compound & symmetry & system & method & result \\
\hline
InAlP₂ & I-42d & temperature: 300 & derived from AMSET without the carriers' screening of phonons (r²SCAN's bands fitted to HSE06's, with spin-orbit coupling), and from the phonons' Boltzmann equation (r²SCAN+rVV10) & maximum n-type thermoelectric figure of merit at 300 K using the computed κ_L 0.01 \\
ZnBe₄Se₅ & R3m & - & r²SCAN+rVV10 & G-modulus 48 GPa; modulus of elasticity 120 GPa \\
BaNi₂F₆ & P-31m & - & r²SCAN+U & crystallographic density D_x 4.48 g cm⁻³; E_hull (compound itself excluded from the hull) 28 meV atom⁻¹ \\
Y₄Se₃S & I4/mmm & - & r²SCAN+rVV10 & magnetic moment 0.00 Bohr magnetons per atom \\
MoTeCl₃O₂F₃ & Cm & - & r²SCAN+rVV10 & G-modulus 13 GPa; modulus of elasticity 32 GPa \\
Mg₂HgTe₃ & P3m1 & carriers: both & HSE06 with spin-orbit coupling where it matters & m_e* 0.12 m₀ \\
Sc2OS & P63/mmc & - & r²SCAN+rVV10 & compression modulus 142 GPa \\
Li₂H & Pbcn & - & r²SCAN+rVV10 & photon-energy span of the optically clear window above the lowest-lying plasmon mode 0.00 eV; width of the energy window where the principal components of Re ε differ in sign 0.01 eV; chroma 27; lightness L* 59; red–green coordinate a* 21; b* color value (+ yellow, − blue) 16 \\